According to PET-OMat-S (machine-learned potential), Ba2AlTaO6 in P4/mmm has a stiffness matrix element C44 of 119.9 GPa, a Poisson's ratio νH in the Hill approximation of 0.230, a polycrystalline longitudinal elastic wave velocity vl of 6.285 km/s, a polycrystalline transverse sound velocity of 3.722 km/s and a Debye temperature ΘD from the average sound velocity of 518.8 K.